spinel MgIn2O4; r2SCAN (remark: doubtful); hole mass (harmonic mean over directions) 1.453 m_e
ScTaB4 (space group Pmmm), neutral Sc-on-Ta antisite, 24-atom cell, from the pure elements; PET-OMAD-S (machine-learned potential); formation energy -0.36 eV
La2Pd3PtGa3Al3 (space group P3m1); PBEsol; density 8.284 g/cm³; mean distance to the nearest neighbour 2.696 Å; lattice constant a 5.441 Å; lattice constant c 8.461 Å; mean distance from Pd to its 6 nearest neighbours 2.635 Å; mean distance from Pt to its 6 nearest neighbours 2.634 Å
spinel ZnIn2O4 (space group Fd-3m); r2SCAN; mean electron effective mass 0.21 electron masses